ThCr2Si2-type Co2SrSi2 by DFT-r2SCAN -> mass density 5.26 g/cm3, energy relative to competing phases -10 meV per atom, E_coh per atom 4.57 eV/atom, total density of states (TDOS) at E_F 0.31 per eV per atom
Y4PbRbTe4 (space group #166) by DFT-r2SCAN -> mass density 5.83 g/cm3, E_coh per atom 4.37 eV/atom, total density of states (TDOS) at E_F 0.30 per eV per atom
PdAgNaBr6 (space group #146) by r²SCAN+rVV10 -> mass density 5.02 g/cm3, energy relative to competing phases 3 meV per atom, E_coh per atom 2.61 eV/atom
Ba3Mn2MoO9 (space group R3m) by r²SCAN+U -> mass density 5.89 g/cm3, energy relative to competing phases 45 meV per atom
Li4Ge7O16 (space group #166) by DFT-r2SCAN -> mass density 4.88 g/cm3, E_coh per atom 4.84 eV/atom
BeLiN (space group #62) by r²SCAN+rVV10 -> mass density 2.42 g/cm3, energy relative to competing phases 88 meV per atom, E_coh per atom 4.37 eV/atom
VKF4 (space group #62) by r²SCAN+U -> mass density 3.06 g/cm3, energy relative to competing phases -16 meV per atom
Na2BF5 (space group #121) by DFT-r2SCAN -> mass density 2.42 g/cm3, energy relative to competing phases 228 meV per atom, E_coh per atom 4.49 eV/atom
V2SrBa2O8 (space group #147) by DFT-PBE -> mass density 3.67 g/cm3, energy relative to competing phases 78 meV per atom, E_coh per atom 5.97 eV/atom
LiNi(PO4)F (space group P-1) by DFT-r2SCAN -> mass density 3.68 g/cm3, energy relative to competing phases 34 meV per atom, E_coh per atom 4.85 eV/atom
perovskite-type VCdO3 by DFT-r2SCAN -> mass density 6.65 g/cm3, E_coh per atom 4.94 eV/atom, total density of states (TDOS) at E_F 0.26 per eV per atom
Mg2LiF5 (space group #9) by DFT-r2SCAN -> mass density 2.96 g/cm3, energy relative to competing phases 31 meV per atom, E_coh per atom 4.81 eV/atom
HfMnO3 (space group #148) by DFT-r2SCAN -> mass density 7.71 g/cm3, energy relative to competing phases 45 meV per atom, E_coh per atom 6.61 eV/atom
IrSe2Br (space group Pnma) by r²SCAN+D4 -> mass density 8.40 g/cm3, energy relative to competing phases 147 meV per atom
RuNaO3 (space group #227) by DFT-r2SCAN -> mass density 4.45 g/cm3, E_coh per atom 4.51 eV/atom
Mg3Na2C6Cl8 (space group #164) by r²SCAN+rVV10 -> mass density 2.23 g/cm3, energy relative to competing phases 22 meV per atom, E_coh per atom 4.88 eV/atom, total density of states (TDOS) at E_F 0.00 per eV per atom
vanadium trioxide (space group #2) by r²SCAN+U -> mass density 4.79 g/cm3; vs experimental value: V2O3 (corundum, R-3c): density = 4.87 g/cm³ (given as specific gravity)
beta-vanadia by r²SCAN+U -> mass density 3.71 g/cm3; vs experimental value: V2O5 (Pmmn): density = 3.35 g/cm³ (298 K)
Cs2PbSnI6 (space group Fm-3m) by DFT-r2SCAN -> mass density 4.53 g/cm3, energy relative to competing phases 29 meV per atom, E_coh per atom 2.61 eV/atom
tetragonal BaNi2As2 (space group I4/mmm) by DFT-r2SCAN -> mass density 6.68 g/cm3, energy relative to competing phases -7 meV per atom, E_coh per atom 4.16 eV/atom, total density of states (TDOS) at E_F 0.70 per eV per atom
CoAgCl4 (space group #2) by r²SCAN+rVV10 -> mass density 4.23 g/cm3, energy relative to competing phases 23 meV per atom, E_coh per atom 3.07 eV/atom
cesium nonachlorodibismuthate (space group #164) by r²SCAN+rVV10 -> mass density 4.08 g/cm3, E_coh per atom 3.17 eV/atom; vs experimental value: Cs3Bi2Cl9 (Pnma): density = 3.848 g/cm³ (298 K)
VTi2B4C (space group #194) by DFT-r2SCAN -> mass density 4.85 g/cm3, energy relative to competing phases 51 meV per atom, E_coh per atom 6.74 eV/atom, total density of states (TDOS) at E_F 0.26 per eV per atom
NiCa2TeO6 (space group #14) by r²SCAN+U -> mass density 5.18 g/cm3, energy relative to competing phases -15 meV per atom